## gaseous SiCl3(NSi2H6)⁻, doublet, anion of: trichloro(disilylamino)silane
ωB97X-D3(BJ) results
net atomic charge on the central Si from Hirshfeld population analysis: 0.22 e
minimum Hirshfeld charge on a single Cl atom: -0.28 e
most positive Cl net atomic charge by Hirshfeld partitioning: -0.22 e
Hirshfeld charge on the disilylamido ligand: -0.45 e
Hirshfeld spin population on the central Si atom: 0.54
lowest Hirshfeld spin population on a single Cl atom: 0.06